Computed values

Crystal & Symmetry & Theory & Shear modulus [GPa] & Young's modulus [GPa] & Poisson ratio & Density [g/cm³] & Hydrostatic bulk modulus [GPa] & Universal anisotropy index \\
\hline
GaMn2Nb & Fm-3m & r2SCAN & 56.7 & 146 & 0.29 & 7.55 & 114 & 2.3 \\